Calculated properties

formula, symmetry, system, method, remark, result
low-density amorphous InGaZnO₄ (5.53 g/cm³), -, "In atom (bonded to 5 O; 3.40 Å from the defect) at an O vacancy holding one H (charge +1; as H on metal; the missing O was bonded to 3 In and 1 Ga; nearest metals Ga at 1.9 Å, In at 2.3 Å, In at 2.4 Å, In at 2.5 Å and In at 3.0 Å)", r2SCAN, "not checked against measurements; a learned potential made the glass; without the cell's charged background, about 0.2 eV higher per unit of positive charge; with the core hole its sign may differ", In 1s BE shift (initial state only) vs. mean In BE of the defect-free film -0.16 eV; initial-state chemical shift of the In 1s XPS binding energy from the same atom's defect-free value 0.05 eV
gas-phase dissociative electron attachment e⁻ + TiCl4(NMe3) → TiCl4⁻ + NMe3, -, -, PBE0-D3(BJ)//ωB97X-D3(BJ), not checked against measurements, minimum energy thermochemically required for the reaction at 0 K -2.13 eV
Al(C₂H₅)₂ + TiBr₄ → Al(C₂H₅)₂Br + TiBr₃ reaction with all species adsorbed on Al-terminated Al₃Ti(110), -, -, harmonic transition-state theory on optB88-vdW//rev-vdW-DF2, the same calculation in rev-vdW-DF2 missed its lab check on barriers; the program warned about an electronic state; a reactant or product has no intact minimum, "log10 k_fwd (s⁻¹ per site, unit coverages) at 200 °C 8.8; log10 k_fwd (s⁻¹ per site, unit coverages) at 300 °C 9.4; log10 k_fwd (s⁻¹ per site, unit coverages) at 400 °C 9.8"
h-BN, -, Pᵢ center, G₀W₀@r2SCAN + r2SCAN+rVV10 relaxation energies, a lower state may be missing; an unsure finite-size correction; the host's gap may be too narrow; not converged with the cell's size; not checked against measurements, trap level Et − Ev (+2/+3) 0.66 eV
gaseous AlCl(OtBu)⁺, -, "singlet, rearranged, cation of: (tert-butoxo)chloroaluminium", ωB97X-D3(BJ), -, energy of zero-point vibrations 3.483 eV
"vacancy-compensated La-doped Hf₀.₅Zr₀.₅O₂ (monoclinic, P21/c) with 6.25% La on cation sites and 1.56% vacancies on O sites", -, "epitaxially strained to the (001) plane of the polar phase at +2% biaxial strain, in its own lowest-energy orientation, single Hf₁₅Zr₁₅La₂O₆₃ SQS", r2SCAN+rVV10, -, ECN of La 6.1; average bond length of La 2.355 Å; ECN of Hf 6.6; average bond length of Hf 2.126 Å; ECN of Zr 6.5; average bond length of Zr 2.137 Å
"near-interface Si dangling-bond defect (two Ge neighbors, one Si neighbor) in HfO₂/SiO₂/strained Si₀.₇₅Ge₀.₂₅(001) (lattice-matched in plane to Si)", -, "0.6 Å into the Si0.75Ge0.25 from interface 4, the lower (001) face of Si0.75Ge0.25 against SiO2, total charge 0, reaction: Si-H + NH3 → Si-NH2 + H2", RPBE, one path at one site in one model; the bonds that change differ from those named; an end point may not be fully relaxed; not checked against measurements, relative energy of the initial configuration (zero: neutral passivated defect alone + gaseous NH₃) 1.29 eV
substitutional Al at the Hf site in an amorphous HfO₂ stack between TiN(001) electrodes with 5.2 extra O/nm², -, "3.1 Å from the electrode's outer plane at interface 1, in the amorphous HfO2, at a site bonded to 1 N + 7 O, 8.6×10¹³ per cm²", HSE06, one site in one model; the defect moves or rebonds away from this site; includes a wider rearrangement of the stack; only its sign was checked against measurements, shift in electron barrier height (positive if the EWF increases) 0.07 eV
α-quartz SiO₂, P3₂21, "V_Si center, M_tot = 0 μ_B at q = 0, M_tot = 1 μ_B at q = -1, metastable state at q = -1", HISS, a lower electronic state was found; one charge is never the lowest (negative U); one vibration describes it poorly; such values missed their lab check, "Huang–Rhys factor on the q = 0 potential energy surface, starting from the q = -1 structure 52; effective mode energy in charge state 0, one-dimensional 0/-1 configuration coordinate 78 meV; effective mode energy in charge state -1, one-dimensional 0/-1 configuration coordinate 21 meV"
"Ir/TaN/Ir trilayer of fcc Ir(111) and Ta-terminated rock-salt TaN(111), 11 atomic planes thick", -, "stack listed bottom to top, 4:3:4 surface unit cells, maximum strain 0.7%, twist between close-packed rows of successive crystals 30° then 30°, leads twinned", RPBE, the same calculation in r2SCAN missed its lab check; an idealized interface, Wad between the TaN and the upper Ir 5.33 J m-2
diamond cubic Si, -, "Hfᵢ center, charge +1, spin 3/2, about Td symmetry, nucleus: Si with 4 Si at 2.34 to 2.36 Å, 4.54 Å from the atom with the most spin, mean of 12 alike", PBEsol on HSE06 geometries, -, site spin magnetisation (Voronoi-cell integration) 0.017 electrons
SnO2 (P42/mnm) with Sb on 3.12% of the Sn sites (8.6×10²⁰ cm⁻³), -, "periodic array of neutral dopants, at the undoped r2SCAN lattice, no spin-orbit coupling", TASK on r2SCAN geometries, not checked against measurements, εF − εc for the undoped host with a jellium background at matched electron concentration 1.040 eV
adsorbed InCl₃ on the clean (001) surface of C54-TiSi₂, -, "coverage 0.64 per nm², reacted: split into In (on Si) and 3 × Cl (on Ti), 3 In-Cl bonds opened", rev-vdW-DF2, "not checked against measurements; the thin slab distorts; counts from the monomer, though the vapour can be largely dimers; the surface is metastable, as it has a lower form; other products may be lower", "adsorption energy with surface reaction, referenced to the gas-phase molecule (exothermic negative) -5.19 eV"
Cu, Fm-3m, "coherent twin boundary on (111), under 3% tensile strain along the plane's normal, counting the work against that constant stress", PBEsol on r2SCAN geometries, not checked against measurements, fault energy per unit area 18.3 mJ/m²
fluorine substituting for oxygen in amorphous indium zinc oxide with In:Zn = 1:1, -, "O site, d(O–Zn) = 1.97, 1.98, 2.02 Å and d(O–In) = 2.21 Å in the defect-free cell", HSE06, a learned potential made the glass; not checked against measurements; one site in one model, "ΔE_rxn of O vacancy filling (½F₂ reference, charge 0 → +1, EF = EC, negative when favored) -5.33 eV; ΔE_rxn of O vacancy filling (½F₂ reference, charge +2 → +1, EF = EC, negative when favored) -4.39 eV"
Mo(110) (clean surface), -, "H2 adsorbed, A = 1.12 nm² per cell", r2SCAN+rVV10, -, shortest distance from the molecule's H to the surface's Mo 1.88 Å; maximum H–H bond elongation in the adsorbed molecule relative to the free molecule 17 %; total Bader charge of the adsorbed molecule -0.17 e